Computed values

r2SCAN meta-GGA predicts that an O atom (bonded to 1 In and 2 Ga; 3.29 Å from the defect) at an O vacancy with one H 2.5 Å away (charge -1; as H on metal; the missing O was bonded to 2 In, 1 Ga and 1 Zn; the metals nearest to the vacant site are In at 1.6 Å, Ga at 1.7 Å, Zn at 2.3 Å, In at 2.6 Å and In at 3.5 Å) in amorphous In-Ga-Zn oxide (In:Ga:Zn = 2:3:1) (remark: not checked against measurements; a learned potential made the glass; metals trap two of the electrons, and in HSE06 such forms are almost never as stable as charge +1; without the cell's charged background, about 0.2 eV higher per unit of positive charge; with the core hole its sign may differ) has an initial-state O 1s core-level shift (CLS) from the mean O binding energy in the defect-free film of 0.28 eV and a defect-induced initial-state shift in the O 1s binding energy of the same atom of -0.27 eV.

r2SCAN meta-GGA predicts that an O atom (bonded to 1 In and 3 Zn; 3.83 Å from the defect) at an O vacancy (charge +2; the missing O was bonded to 2 In, 1 Ga and 1 Zn; nearest metals Zn at 2.0 Å, Ga at 2.5 Å, In at 2.6 Å, In at 2.7 Å and Ga at 2.8 Å) in amorphous mixed oxide of indium, gallium and zinc in the atomic proportions 2:1:2 (remark: not checked against measurements; a learned potential made the glass; without the cell's charged background, about 0.2 eV higher per unit of positive charge; with the core hole its sign may differ) has an initial-state O 1s core-level shift (CLS) from the mean O binding energy in the defect-free film of -0.13 eV and a defect-induced initial-state shift in the O 1s binding energy of the same atom of 0.14 eV.

r2SCAN meta-GGA predicts that an O atom (neighbours Zn at 1.88 Å (which has 4 O), Zn at 1.93 Å (4 O), Zn at 2.11 Å (4 O), In at 2.13 Å (3 O); 2.5 Å from the defect) at an O vacancy (charge 0; the missing O was bonded to 2 In and 2 Zn; nearest metals In at 1.9 Å, In at 1.9 Å, Zn at 2.2 Å, Zn at 2.3 Å and Ga at 3.4 Å) in a-InGaZnO$_4$ (cooling rate 3 K/ps) (remark: not checked against measurements; a learned potential made the glass; with the core hole its sign may differ) has an initial-state O 1s core-level shift (CLS) from the mean O binding energy in the defect-free film of 0.23 eV and a defect-induced initial-state shift in the O 1s binding energy of the same atom of 0.56 eV.

r2SCAN meta-GGA predicts that an O atom (bonded to 4 In; 2.49 Å from the defect) at interstitial H (charge -1; as a hydroxyl; nearest metals In at 2.5 Å, In at 2.6 Å, In at 2.7 Å, In at 2.9 Å and In at 3.0 Å) in amorphous form of In$_2$O$_3$ (remark: not checked against measurements; a learned potential made the glass; it may ionize in a larger cell; metals trap two of the electrons, and in HSE06 such forms are almost never as stable as charge +1; without the cell's charged background, about 0.2 eV higher per unit of positive charge; with the core hole its sign may differ) has an initial-state O 1s core-level shift (CLS) from the mean O binding energy in the defect-free film of 0.06 eV and a defect-induced initial-state shift in the O 1s binding energy of the same atom of 0.11 eV.

r2SCAN meta-GGA gives an O atom (bonded to 4 Zn; 3.83 Å from the defect) at interstitial H (charge -1; as a hydroxyl; nearest metals Zn at 2.3 Å, Zn at 2.5 Å, Zn at 2.8 Å, Zn at 3.0 Å and Zn at 3.4 Å) in amorphous Ga-Zn oxide (Ga:Zn = 1:5) (remark: not checked against measurements; a learned potential made the glass; metals trap two of the electrons, and in HSE06 such forms are almost never as stable as charge +1; includes a lasting rearrangement of the glass; without the cell's charged background, about 0.2 eV higher per unit of positive charge; with the core hole its sign may differ) an initial-state O 1s core-level shift (CLS) from the mean O binding energy in the defect-free film of 0.15 eV and a defect-induced initial-state shift in the O 1s binding energy of the same atom of -0.19 eV.

r2SCAN meta-GGA gives an O atom (bonded to 1 In and 2 Ga; to 1 In, 2 Ga and 1 Zn without the defect; 3.91 Å from the defect) at an O vacancy (charge +2; the missing O was bonded to 2 Ga and 1 Zn; nearest metals Ga at 2.0 Å, Ga at 2.3 Å, Ga at 2.6 Å, Zn at 2.7 Å and In at 3.4 Å) in amorphous In-Ga-Zn oxide (In:Ga:Zn = 1:4:1) (remark: not checked against measurements; a learned potential made the glass; includes a lasting rearrangement of the glass; without the cell's charged background, about 0.2 eV higher per unit of positive charge; with the core hole its sign may differ) an initial-state O 1s core-level shift (CLS) from the mean O binding energy in the defect-free film of 0.31 eV and a defect-induced initial-state shift in the O 1s binding energy of the same atom of 0.30 eV.

r2SCAN meta-GGA gives an O atom (bonded to 4 Zn; to 1 In and 3 Zn without the defect; 3.96 Å from the defect) at interstitial H (charge -1; as a hydroxyl; nearest metals Zn at 2.4 Å, Zn at 2.4 Å, Zn at 2.4 Å, Zn at 2.4 Å and In at 2.5 Å) in amorphous ternary oxide containing indium and zinc in a mole ratio of 1 to 2 (remark: not checked against measurements; a learned potential made the glass; it may ionize in a larger cell; metals trap two of the electrons, and in HSE06 such forms are almost never as stable as charge +1; without the cell's charged background, about 0.2 eV higher per unit of positive charge; with the core hole its sign may differ) an initial-state O 1s core-level shift (CLS) from the mean O binding energy in the defect-free film of -0.27 eV and a defect-induced initial-state shift in the O 1s binding energy of the same atom of -0.10 eV.

r2SCAN meta-GGA predicts that an O atom (bonded to 2 In and 1 Ga; 2.30 Å from the defect) at interstitial H (charge +1; as a hydroxyl; nearest metals In at 2.4 Å, In at 2.4 Å, In at 3.0 Å, Ga at 3.1 Å and Ga at 3.1 Å) in amorphous ternary oxide containing indium and gallium in a mole ratio of 2 to 1 (remark: not checked against measurements; a learned potential made the glass; without the cell's charged background, about 0.2 eV higher per unit of positive charge; with the core hole its sign may differ) has an initial-state O 1s core-level shift (CLS) from the mean O binding energy in the defect-free film of -0.24 eV and a defect-induced initial-state shift in the O 1s binding energy of the same atom of 0.02 eV.

r2SCAN meta-GGA predicts that an O atom (bonded to 1 In and 3 Zn; 3.87 Å from the defect) at an O vacancy with one H 2.4 Å away (charge -1; as H on metal; the missing O was bonded to 1 In and 3 Zn; the metals nearest to the vacant site are In at 1.7 Å, Zn at 1.8 Å, Zn at 2.0 Å, Zn at 2.3 Å and In at 3.3 Å) in amorphous ternary oxide containing indium and zinc in a mole ratio of 1 to 3 (remark: not checked against measurements; a learned potential made the glass; it may ionize in a larger cell; metals trap two of the electrons, and in HSE06 such forms are almost never as stable as charge +1; without the cell's charged background, about 0.2 eV higher per unit of positive charge; with the core hole its sign may differ) has an initial-state O 1s core-level shift (CLS) from the mean O binding energy in the defect-free film of -0.03 eV and a defect-induced initial-state shift in the O 1s binding energy of the same atom of -0.22 eV.

r2SCAN meta-GGA gives an O atom (bonded to 1 In and 3 Zn; 3.37 Å from the defect) at an O vacancy holding one H (charge -1; as H on metal; the missing O was bonded to 1 Ga and 3 Zn; nearest metals Zn at 1.5 Å, Ga at 1.7 Å, Zn at 2.0 Å, Zn at 2.3 Å and Ga at 3.5 Å) in amorphous mixed oxide of indium, gallium and zinc in the atomic proportions 1:3:6 (remark: not checked against measurements; a learned potential made the glass; metals trap two of the electrons, and in HSE06 such forms are almost never as stable as charge +1; without the cell's charged background, about 0.2 eV higher per unit of positive charge; with the core hole its sign may differ) an initial-state O 1s core-level shift (CLS) from the mean O binding energy in the defect-free film of -0.20 eV and a defect-induced initial-state shift in the O 1s binding energy of the same atom of -0.18 eV.

r2SCAN meta-GGA gives an O atom (bonded to 1 Ga and 2 Zn; 3.79 Å from the defect) at an O vacancy (charge +2; the missing O was bonded to 3 Ga; nearest metals Ga at 2.5 Å, Ga at 3.3 Å, Zn at 3.3 Å, Zn at 3.4 Å and Ga at 3.5 Å) in amorphous Ga-Zn oxide (Ga:Zn = 2:1) (remark: not checked against measurements; a learned potential made the glass; includes a lasting rearrangement of the glass; without the cell's charged background, about 0.2 eV higher per unit of positive charge; with the core hole its sign may differ) an initial-state O 1s core-level shift (CLS) from the mean O binding energy in the defect-free film of -0.88 eV and a defect-induced initial-state shift in the O 1s binding energy of the same atom of -0.12 eV.

r2SCAN meta-GGA predicts that an O atom (neighbours Ga at 1.86 Å (which has 5 O), Ga at 1.87 Å (5 O), In at 2.18 Å (5 O); 3.97 Å from the defect) at interstitial H (charge -1; as H on metal; nearest metals In at 1.8 Å, In at 1.9 Å, Ga at 2.8 Å, In at 3.1 Å and In at 3.4 Å) in amorphous ternary oxide containing indium and gallium in a mole ratio of 3 to 1 (remark: not checked against measurements; a learned potential made the glass; usually not the lowest form at this charge; without the cell's charged background, about 0.2 eV higher per unit of positive charge; with the core hole its sign may differ) has an initial-state O 1s core-level shift (CLS) from the mean O binding energy in the defect-free film of -0.02 eV and a defect-induced initial-state shift in the O 1s binding energy of the same atom of -0.57 eV.

r2SCAN meta-GGA gives an O atom (bonded to 2 In and 1 Ga; 3.12 Å from the defect) at interstitial H (charge -1; as a hydroxyl; nearest metals Ga at 2.3 Å, Ga at 2.5 Å, Ga at 2.5 Å, Ga at 2.6 Å and In at 3.0 Å) in amorphous ternary oxide containing indium and gallium in a mole ratio of 1 to 2 (remark: not checked against measurements; a learned potential made the glass; metals trap two of the electrons, and in HSE06 such forms are almost never as stable as charge +1; includes a lasting rearrangement of the glass; without the cell's charged background, about 0.2 eV higher per unit of positive charge; with the core hole its sign may differ) an initial-state O 1s core-level shift (CLS) from the mean O binding energy in the defect-free film of -0.18 eV and a defect-induced initial-state shift in the O 1s binding energy of the same atom of -0.12 eV.

r2SCAN meta-GGA gives an O atom (bonded to 1 In, 1 Ga and 1 Zn; 1.48 Å from the defect) at interstitial H (charge -1; as a hydroxyl; nearest metals Ga at 2.3 Å, Zn at 2.6 Å, In at 2.7 Å, Ga at 2.7 Å and Ga at 3.0 Å) in amorphous mixed oxide of indium, gallium and zinc in the atomic proportions 3:2:1 (remark: not checked against measurements; a learned potential made the glass; it may ionize in a larger cell; metals trap two of the electrons, and in HSE06 such forms are almost never as stable as charge +1; without the cell's charged background, about 0.2 eV higher per unit of positive charge; with the core hole its sign may differ) an initial-state O 1s core-level shift (CLS) from the mean O binding energy in the defect-free film of 0.16 eV and a defect-induced initial-state shift in the O 1s binding energy of the same atom of 0.40 eV.

r2SCAN meta-GGA predicts that an O atom (bonded to 1 In and 2 Zn; to 1 In and 3 Zn without the defect; 2.69 Å from the defect) at an O vacancy holding one H (charge +1; as H on metal; the missing O was bonded to 2 In and 1 Ga; nearest metals Ga at 1.8 Å, In at 2.5 Å, In at 2.5 Å, Zn at 3.2 Å and In at 3.6 Å) in amorphous mixed oxide of indium, gallium and zinc in the atomic proportions 5:1:6 (remark: not checked against measurements; a learned potential made the glass; without the cell's charged background, about 0.2 eV higher per unit of positive charge; with the core hole its sign may differ) has an initial-state O 1s core-level shift (CLS) from the mean O binding energy in the defect-free film of 0.04 eV and a defect-induced initial-state shift in the O 1s binding energy of the same atom of 0.15 eV.

r2SCAN meta-GGA gives an O atom (bonded to 1 Ga and 3 Zn; 3.31 Å from the defect) at interstitial H (charge -1; as a hydroxyl; nearest metals Zn at 2.2 Å, Ga at 2.5 Å, Zn at 2.5 Å, Zn at 2.7 Å and Ga at 3.0 Å) in amorphous Ga-Zn oxide (Ga:Zn = 1:1) (remark: not checked against measurements; a learned potential made the glass; metals trap two of the electrons; without the cell's charged background, about 0.2 eV higher per unit of positive charge; with the core hole its sign may differ) an initial-state O 1s core-level shift (CLS) from the mean O binding energy in the defect-free film of 0.55 eV and a defect-induced initial-state shift in the O 1s binding energy of the same atom of 0.17 eV.

r2SCAN meta-GGA gives an O atom (bonded to 2 Ga and 1 Zn; 3.59 Å from the defect) at an O vacancy (charge 0; the missing O was bonded to 2 Ga and 2 Zn; nearest metals Ga at 1.5 Å, Zn at 1.5 Å, Ga at 1.9 Å, Zn at 2.9 Å and Ga at 3.5 Å) in amorphous ternary oxide containing gallium and zinc in a mole ratio of 1 to 2 (remark: not checked against measurements; a learned potential made the glass; with the core hole its sign may differ) an initial-state O 1s core-level shift (CLS) from the mean O binding energy in the defect-free film of -0.02 eV and a defect-induced initial-state shift in the O 1s binding energy of the same atom of 0.04 eV.

r2SCAN meta-GGA gives an O atom (bonded to 4 Zn; 2.79 Å from the defect) at an O vacancy holding one H (charge +1; as H on metal; the missing O was bonded to 1 In and 2 Zn; nearest metals Zn at 1.8 Å, In at 2.1 Å, Zn at 2.4 Å, Zn at 3.4 Å and Zn at 3.5 Å) in amorphous In-Zn oxide (In:Zn = 1:1) (remark: not checked against measurements; a learned potential made the glass; the structure isn't a minimum in HSE06; without the cell's charged background, about 0.2 eV higher per unit of positive charge; with the core hole its sign may differ) an initial-state O 1s core-level shift (CLS) from the mean O binding energy in the defect-free film of 0.23 eV and a defect-induced initial-state shift in the O 1s binding energy of the same atom of 0.24 eV.

r2SCAN meta-GGA predicts that an O atom (bonded to 2 In, 1 Ga and 1 Zn; 2.85 Å from the defect) at an O vacancy (charge +2; the missing O was bonded to 2 In and 2 Zn; nearest metals In at 2.4 Å, In at 2.4 Å, Zn at 2.6 Å, Zn at 3.4 Å and Zn at 3.5 Å) in amorphous mixed oxide of indium, gallium and zinc in the atomic proportions 2:1:3 (remark: not checked against measurements; a learned potential made the glass; without the cell's charged background, about 0.2 eV higher per unit of positive charge; with the core hole its sign may differ) has an initial-state O 1s core-level shift (CLS) from the mean O binding energy in the defect-free film of -0.07 eV and a defect-induced initial-state shift in the O 1s binding energy of the same atom of 0.09 eV.

r2SCAN meta-GGA gives an O atom (bonded to 4 In; 3.08 Å from the defect) at an O vacancy holding two H (charge 0; as two H on metals; the missing O was bonded to 2 In and 1 Zn; nearest metals Zn at 2.0 Å, In at 2.2 Å, In at 2.5 Å, Zn at 2.7 Å and In at 3.5 Å) in amorphous ternary oxide containing indium and zinc in a mole ratio of 5 to 1 (remark: not checked against measurements; a learned potential made the glass; includes a lasting rearrangement of the glass; with the core hole its sign may differ) an initial-state O 1s core-level shift (CLS) from the mean O binding energy in the defect-free film of 0.03 eV and a defect-induced initial-state shift in the O 1s binding energy of the same atom of 0.21 eV.

r2SCAN meta-GGA gives an O atom (bonded to 2 Ga and 2 Zn; 3.40 Å from the defect) at an O vacancy holding two H (charge +2; as one H on metal and a hydroxyl; the missing O was bonded to 2 Ga and 2 Zn; nearest metals Zn at 1.5 Å, Ga at 1.9 Å, Zn at 2.2 Å, Ga at 2.3 Å and Ga at 3.3 Å) in amorphous mixed oxide of indium, gallium and zinc in the atomic proportions 1:3:2 (remark: not checked against measurements; a learned potential made the glass; without the cell's charged background, about 0.2 eV higher per unit of positive charge; with the core hole its sign may differ) an initial-state O 1s core-level shift (CLS) from the mean O binding energy in the defect-free film of 0.30 eV and a defect-induced initial-state shift in the O 1s binding energy of the same atom of -0.11 eV.

r2SCAN meta-GGA predicts that an O atom (bonded to 3 In and 1 Ga; 3.41 Å from the defect) at an O vacancy (charge +2; the missing O was bonded to 1 In and 2 Zn; nearest metals Zn at 2.0 Å, In at 2.0 Å, Zn at 2.1 Å, Ga at 3.5 Å and In at 3.7 Å) in amorphous mixed oxide of indium, gallium and zinc in the atomic proportions 1:2:1 (remark: not checked against measurements; a learned potential made the glass; includes a lasting rearrangement of the glass; without the cell's charged background, about 0.2 eV higher per unit of positive charge; with the core hole its sign may differ) has an initial-state O 1s core-level shift (CLS) from the mean O binding energy in the defect-free film of 0.40 eV and a defect-induced initial-state shift in the O 1s binding energy of the same atom of 0.20 eV.